the gas-phase reaction AlH2(CH3CH(CH3)O) → AlH2(CH3CHO) + CH3; RPBE//PBE0-D3(BJ) (remark: not checked against measurements); molar reaction enthalpy at 298 K 303.5 kJ mol⁻¹
elementary step SiH$_2$N(CH$_3$)$_2$* + * → N(CH$_3$)$_2$* + SiH$_2$* on Si-terminated CoSi$_2$(111); rev-vdW-DF2 (remark: this method missed its lab check); E$_{TS}$ − E$_{IS}$, with the adsorbed reactant as initial state 0.75 eV
reaction Si2* → 2 Si* on Ru/Si-terminated CsCl-type RuSi(110); rev-vdW-DF2; length of the breaking Si-Si bond at the TS 3.58 Å; absolute value of the transition-state imaginary frequency, frozen slab 102 cm-1; net QTAIM charge on the adsorbate in the transition state 0.79 e; E$_{ZPE}$(TS) − E$_{ZPE}$(IS) -0.02 eV
monoclinic Ga$_2$O$_3$, complex of a fluorine substitutional on oxygen and a gallium-site vacancy, charge 0, spin 1, on the Ga site with 4 O at a mean 1.84 Å and the O site with 3 Ga at a mean 1.91 Å, about C1 symmetry, nucleus: Ga with 4 O at 1.83 to 1.86 Å, 6.23 Å from the atom with the most spin; r2SCAN on HSE06 geometries (remark: the isotropic part lacks core polarization; in a test radical the isotropic part was over 25% off the all-electron value); ⁶⁹Ga isotropic hyperfine coupling -28.3 MHz; b(⁶⁹Ga) (axial hf term, A∥ = a + 2b) 0.71 MHz
F-terminated Si(100)-(2×1) (one F per dimer atom), etch step (*Si)2(*SiF)SiF + F2(g) → (*Si)(*SiF)SiF2 + *SiF (F2 breaking the Si-Si back bond; biaxially strained by +2%), 1.23 nm² surface cell; HSE06-D3(BJ)//r2SCAN+rVV10 (remark: not checked against measurements); E(product) − E(separated reactants) -7.04 eV
low quartz (SiO$_2$), complex of a carbon substitutional on silicon and a germanium substitutional on silicon, defect charge of 0; r2SCAN (remark: such values missed their lab check); initial-state shift in O 1s core-electron binding energy (ΔCEBE) from its perfect-crystal value, for a single atom 0.7 Å from the defect center 0.76 eV; initial-state shift in O 1s core-electron binding energy (ΔCEBE) from its perfect-crystal value, for a single atom 1.9 Å from the defect center 0.59 eV; initial-state shift in O 1s core-electron binding energy (ΔCEBE) from its perfect-crystal value, for a single atom 2.3 Å from the defect center 0.28 eV; initial-state shift in O 1s core-electron binding energy (ΔCEBE) from its perfect-crystal value, for a single atom 2.4 Å from the defect center 0.57 eV; initial-state shift in O 1s core-electron binding energy (ΔCEBE) from its perfect-crystal value, for a single atom 2.5 Å from the defect center 0.55 eV; initial-state shift in O 1s core-electron binding energy (ΔCEBE) from its perfect-crystal value, for a single atom 2.7 Å from the defect center 0.21 eV
low-density a-InGaZnO$_4$ model with ρ = 4.75 g·cm⁻³, O atom (bonded to 2 In and 2 Zn; 3.23 Å from the defect) at an O vacancy (charge 0; the missing O was bonded to 3 In and 1 Ga; nearest metals In at 2.0 Å, Ga at 2.0 Å, In at 2.2 Å, In at 2.5 Å and Zn at 3.5 Å); r2SCAN (remark: not checked against measurements; a learned potential made the glass; with the core hole its sign may differ); ΔE$_B$(O 1s, initial state) with respect to the pristine-film O average 0.09 eV; O 1s binding energy shift without final-state effects, relative to the same atom in the absence of the defect -0.09 eV
self-adatom on Mo(321) precovered with 7.2 C atoms nm⁻², surface cell area 1.11 nm²; rev-vdW-DF2 (remark: the surface itself rearranges); shortest adsorbate-surface Mo-Mo bond length 2.60 Å
dissociative attachment of a free electron to SO$_2$Br (gas phase, products SO$_2$⁻ and Br); PBE0-D3(BJ)//ωB97X-D3(BJ) (remark: not checked against measurements); thermochemical threshold E$_{th}$(0 K) -0.99 eV
a-InZnO (In:Zn = 1:1), Zn atom (bonded to 4 O; 3.70 Å from the defect) at interstitial H (charge +1; as a hydroxyl; nearest metals Zn at 2.5 Å, Zn at 2.6 Å, Zn at 2.6 Å, Zn at 2.7 Å and Zn at 2.7 Å); r2SCAN (remark: not checked against measurements; a learned potential made the glass; the structure isn't a minimum in HSE06; includes a lasting rearrangement of the glass; without the cell's charged background, about 0.2 eV higher per unit of positive charge; with the core hole its sign may differ); ΔE$_B$(Zn 1s, initial state) with respect to the pristine-film Zn average 0.14 eV; Zn 1s binding energy shift without final-state effects, relative to the same atom in the absence of the defect -0.03 eV
rock-salt MgO, carbon substitutional on oxygen, defect charge of -2; r2SCAN; average partial charge from Bader analysis of 6 magnesium atoms 2.1 Å away from the defect center 1.63 e; average partial charge from Bader analysis of 9 oxygen atoms 3.1 Å away from the defect center -1.68 e
amorphous Al$_2$O$_3$ surface at a coverage of 7.2 OH per nm², surface Al atom (bonded to 4 O, and to Cl of the adsorbate; 1.5 Å below the adsorbate-free surface's top heavy atom) beside reacted SiHCl3 (split into Cl2H2OSi (with OH from the slab, with no bond to the surface) and Cl (on Al)), surface coverage 0.90 nm⁻²; PBEsol ΔSCF on r2SCAN+rVV10 geometries (remark: its lab check passed, but had no case like this; one small patch, and a learned potential made the glass; the surface is metastable, as it has a lower form; other products may be lower); ΔE$_B$(Al 2p3/2) relative to the substrate line 0.10 eV
β-Si3N4(0001) with 6.0 NH2 and 6.0 NH per nm², etch step (*N)2ZrF2 + H2O(g) → (*N)ZrF2(OH) + *NH (H2O breaking the Zr-N back bond; once the site has reacted with 1 HF; Zr in place of the reacting Si atom; the site also has a dative bond to *NH; the site also has a dative bond to *NH2), 1.50 nm² cell; RPBE//r2SCAN+rVV10 (remark: not checked against measurements); binding energy of the reactant to the surface (negative if bound) -0.22 eV; E(product) − E(separated reactants) -0.48 eV
a-GaZnO (Ga:Zn = 1:5), O atom (bonded to 4 Zn; 3.07 Å from the defect) at interstitial H (charge -1; as H on metal; nearest metals Zn at 1.7 Å, Zn at 1.8 Å, Zn at 2.6 Å, Zn at 3.3 Å and Zn at 3.3 Å); HSE06 on r2SCAN geometries (remark: such values missed their lab check; a learned potential made the glass; usually not the lowest form at this charge); ¹⁷O quadrupole coupling C_Q (eQV_zz/h) 2.82 MHz
C11b MoGe$_2$, r2SCAN-optimized geometry; r2SCAN; G/A (ballistic) across (001) 0.136 ×10¹⁵ S/m²; G/A (ballistic) across (100) 0.113 ×10¹⁵ S/m²; G/A (ballistic) across (110) 0.114 ×10¹⁵ S/m²; G/A (ballistic) across (101) 0.130 ×10¹⁵ S/m²; G/A (ballistic) across (111) 0.124 ×10¹⁵ S/m²
all-amorphous HfO$_2$-on-In$_3$GaZn$_2$O$_8$ stack, model's 12 In atoms bonded to six O in the amorphous In3GaZn2O8 in a stack; PBEsol on HSE06 geometries (remark: atoms' shifts narrowly missed their lab check; one small model of the interface); mean initial-state ΔBE(In 3d) relative to the a-In$_3$GaZn$_2$O$_8$ interior average -0.09 eV; lowest initial-state shift ΔE$_B$ of the In 3d level relative to its mean in the interior of the amorphous In$_3$GaZn$_2$O$_8$ -0.39 eV; highest initial-state In 3d binding energy shift with respect to the average inside the a-In$_3$GaZn$_2$O$_8$ 0.28 eV
cubic diamond (C), lithium in an interstitial position; r2SCAN; Bader charge of the Li atom in charge state +1 0.80 e; Bader charge of the Li atom in charge state 0 0.80 e
RuF* → Ru* + F* on O-precovered Ru(0001) (11.8 O/nm²), surface cell area 1.02 nm²; harmonic transition-state theory on rev-vdW-DF2 (remark: this method missed its lab check on clean surfaces' barriers); log10 of the forward rate constant in s⁻¹ at 200 °C 1.2; log10 of the forward rate constant in s⁻¹ at 300 °C 3.3; log10 of the forward rate constant in s⁻¹ at 400 °C 4.7
amorphous multicomponent oxide with In, Ga and Zn cations in a mole ratio of 4:1:1, In atom (bonded to 6 O; 3.98 Å from the defect) at an O vacancy (charge +2; the missing O was bonded to 3 In and 1 Zn; nearest metals In at 2.3 Å, In at 2.4 Å, In at 2.4 Å, Zn at 2.7 Å and Ga at 3.6 Å); HSE06 on r2SCAN geometries (remark: such values missed their lab check, which had only other elements; a learned potential made the glass; includes a lasting rearrangement of the glass); quadrupole coupling constant C_Q of ¹¹⁵In -226 MHz
protonolysis reaction NbF$_5$ + CH$_3$CH(CH$_3$)OH → Nb(CH$_3$CH(CH$_3$)O)F$_4$ + HF in the gas phase; ωB97X-D3(BJ); r(Nb–O) for the bond formed in the first product 1.81 Å; first-product Mayer bond order for the newly created Nb–O bond 1.12; first product's Hirshfeld charge on niobium 1.08 e; interatomic distance R(H-F) of the newly created bond in the second product 0.93 Å; Mayer bond order (MBO) of the newly formed H–F bond in the second product 0.97
amorphous Ga-Zn oxide (Ga:Zn = 1:2), Ga atom (bonded to 4 O; 2.88 Å from the defect) at interstitial H (charge -1; as a hydroxyl; nearest metals Zn at 2.3 Å, Zn at 2.4 Å, Ga at 2.6 Å, Ga at 2.6 Å and Ga at 2.9 Å); r2SCAN (remark: such values missed their lab check; a learned potential made the glass; metals trap two of the electrons, and in HSE06 such forms are almost never as stable as charge +1); ⁷¹Ga quadrupolar coupling constant C_Q -22.9 MHz; electric-field-gradient (EFG) asymmetry η 0.73
bulk solid BF$_3$, crystalline molecular solid, P$\bar{1}$ symmetry, primitive-cell Z = 8; PBE0-D4//rev-vdW-DF2 (remark: the same calculation in rev-vdW-DF2 missed its lab check on differences between like compounds); sublimation energy at 0 K without ZPE 27.9 kJ mol⁻¹; heat of sublimation at 298 K 23.2 kJ mol⁻¹; D4 dispersion correction to the static sublimation energy 18.3 kJ mol⁻¹
rutile GeO2 [P42/mnm], interstitial Cr, in the growth that favours it most, with chemical potentials relative to the elements of -2.05 eV for Cr; r2SCAN with HSE06 band edges (remark: a lower state may be missing; an unsure finite-size correction; not checked against measurements); formation energy in the +3 charge state with the Fermi level at the valence band maximum -3.57 eV; defect formation energy at mid-gap 2.06 eV
NiSi [Pnma], S at a vacancy trap on the Si sublattice, S coordinated by 6 Ni and 2 Si; r2SCAN; smallest ħω of the three localized S modes in a rigid host lattice 29 meV; second-lowest of the three local vibrational mode energies of S (host atoms fixed) 34 meV; highest of the three localised-mode energies of sulfur (frozen host) 40 meV